Calculated properties

Crystal	Symmetry	Case	Method	Remark	Surface energy [J/m2]
Sc6Rh7Al16 intermetallic	No. 225	(331) slab	r2SCAN+rVV10	-	1.94
Cu3Au-type TiPt3	-	(211) slab	DFT (r2SCAN)	-	2.24
RhZn8Si7Sb16	I-4	(100) surface	DFT (r2SCAN)	-	0.63
Lu2IrIn intermetallic	No. 225	(111) slab	DFT (r2SCAN)	-	1.01
ordered W0.875Mo0.125	No. 166	(0001) slab	DFT (r2SCAN)	-	3.71
barium copper antimonide Ba3Cu4Sb4	No. 12	(60-1) slab	DFT (r2SCAN)	-	0.60
LiNi4Al3 intermetallic	No. 123	(104) slab, nonmagnetic calculation	DFT (r2SCAN)	-	1.68
Hf(CN2)2	No. 60	(010) slab	DFT (r2SCAN)	-	0.61
scandium zirconium silicide Sc3Zr2Si3	No. 193	(10-10) slab	DFT (r2SCAN)	-	1.67
ZrMn6Sn6	P6/mmm	(10-10) surface	RPBE	-	1.04
MgGa2SiN4	No. 121	(102) slab	DFT (r2SCAN)	-	2.19
LaPd2Au intermetallic	No. 123	(210) slab	DFT (r2SCAN)	-	0.98
lithium palladium germanide Li2PdGe	No. 216	(331) slab	r2SCAN+rVV10	-	1.06
Hf2V3Co intermetallic	No. 166	(0001) slab, nonmagnetic calculation	DFT (r2SCAN)	-	2.89
neodymium niobium silicide Nd2Nb3Si4	No. 14	(30-2) slab	DFT (r2SCAN)	-	1.84
Ag2HgGeTe4	No. 82	(001) slab	r2SCAN+rVV10	may be polar	0.40